First-principles data

Y,Ti-codoped t-ZrO₂ (P42/nmc) with 12.5% Y and 6.25% Ti on the cation sublattice and 3.12% of O sites vacant for charge compensation, zero pressure, one Zr₂₆Y₄Ti₂O₆₂ SQS by HSE (remark: the same calculation in r2SCAN+rVV10 missed its lab check; the tetragonal cell is distorted, and is tetragonal only on average; the cell is held, and may deform if free) => average clamped static dielectric constant 35.0, smallest eigenvalue of the static εr tensor at zero strain change 26.6, intermediate principal clamped static permittivity ε^S 37.0, highest principal static relative permittivity at constant strain 41.3